Within PBEsol, harmonic, L10 CuAu is found to have a minimum PBEsol ω_opt at Γ (< 0 if imaginary) of 152 1/cm, a highest zone-centre vibrational frequency in PBEsol neglecting LO–TO splitting of 204 1/cm, a min ω_ph(q) over cell-doubling q (PBEsol, < 0 if imaginary) of -13 1/cm, a most negative phonon frequency (PBEsol, 0 if no imaginary modes) of -13 1/cm and a maximum phonon frequency (PBEsol) of 212 1/cm.